compound; space group; method; remark; result
Li4BaSb2; R-3m; mBJ; -; direction-averaged hole mass mh (harmonic mean) 0.406 m₀
BeCdHg3Te5; #1; HSE; -; "direction-averaged hole mass mh (harmonic mean) 0.159 m₀; alloy formation enthalpy from the I-4 parent compounds BeCd4Te5 and BeHg4Te5 1.200 meV/atom"
Al2CO; P-4m2; TASK; -; direction-averaged hole mass mh (harmonic mean) 0.705 m₀
KCdIrH6; #216; GGA-PBEsol; doubtful; direction-averaged hole mass mh (harmonic mean) 4.144 m₀
ordered CsSnBr1.25Cl1.75; #6; HSE; -; "direction-averaged hole mass mh (harmonic mean) 2.145 m₀; Γ-point frequency of the computational cell's topmost phonon branch 268.6 1/cm"
KAuI2; #194; AM05; doubtful; direction-averaged hole mass mh (harmonic mean) 1.484 m₀
ordered Sn0.5Si0.5S2; #82; mTASK; -; direction-averaged hole mass mh (harmonic mean) 0.995 m₀
MgCdZnO3; R3m; GGA-PBEsol; doubtful; direction-averaged hole mass mh (harmonic mean) 0.567 m₀
ordered Mg0.4Cd0.4Hg0.2Te; #160; GGA-PBEsol; -; "direction-averaged hole mass mh (harmonic mean) 0.157 m₀; G_Hill 12.98 GPa; isotropic Young's modulus in the Voigt–Reuss–Hill (VRH) scheme 35.06 GPa; elastic stiffness coefficient c11 61.12 GPa; elastic stiffness coefficient c12 31.04 GPa"
PdO2F2; P-1; r²SCAN+rVV10; doubtful; direction-averaged hole mass mh (harmonic mean) 3.603 m₀
SrSbAs2; #12; r²SCAN; doubtful: the gap is so narrow that the bands may be inverted; direction-averaged hole mass mh (harmonic mean) 0.415 m₀
AgBF4; #63; r²SCAN; doubtful; direction-averaged hole mass mh (harmonic mean) 5.061 m₀